(2×1)-reconstructed Ge(100) surface with each dimer atom capped by a single H, etch step (*Ge)2(*GeH)Ge• + C2F6(g) → (*Ge)2(*GeH)GeF + CF3(CF2)(g) (the dangling bond taking F from C2F6), 1.28 nm² cell | RPBE//r²SCAN+rVV10 (remark: not checked against measurements) | pre-reaction adsorption energy (negative = favorable) 0.18 eV | ΣE(isolated products) − ΣE(isolated reactants) 0.43 eV | reaction energy from separated reactants to adsorbed products 0.57 eV | desorption energy of the gas-phase product -0.14 eV
α-cristobalite SiO2(101) with 4.9 single silanols per nm², reaction O-H* + SiI4 → O-SiI3* + HI (first ligand exchange), 1.63 nm² cell | r²SCAN+rVV10 (remark: not checked against measurements) | adsorption energy prior to reaction (negative values indicate binding) -0.64 eV | final-state energy with the by-product desorbed, referenced to the isolated reactants -0.49 eV | reaction energy from separated reactants to separated products at the most favorable site found -0.68 eV | reaction energy from isolated reactants to adsorbed products (before desorption) -0.90 eV | desorption energy of the gas-phase product 0.41 eV
Si(100)-(2×1), with one H on each dimer atom, reaction Si-H* + Al2Me6 → Si-Al2Me5* + CH4 (ligand exchange on a hydrogen-ended surface), 1.18 nm² cell | HSE06-D3(BJ)//r²SCAN+rVV10 (remark: not checked against measurements) | adsorption energy prior to reaction (negative values indicate binding) -0.64 eV | final-state energy with the by-product desorbed, referenced to the isolated reactants -1.07 eV | reaction energy from isolated reactants to adsorbed products (before desorption) -1.28 eV | desorption energy of the gas-phase product 0.21 eV